HSE06 hybrid DFT predicts that a substitutional Ti dopant (Ti_C) in diamond (C) (charge +1, spin 1/2, about C1 symmetry, nucleus: C with 4 C at 1.52 to 1.55 Å, 3.86 Å from the atom with the most spin, the higher in isotropic coupling's size of 2 such) has an A_iso(¹³C) of 16.6 MHz, a ¹³C anisotropic hyperfine parameter b (A∥ = a + 2b) of 4.76 MHz, a site spin magnetisation (Voronoi-cell integration) of 0.033 electrons, an atomic s spin population ρ_s (PAW sphere) of 0.003 electrons and an atomic p spin population ρ_p (PAW sphere) of 0.023 electrons.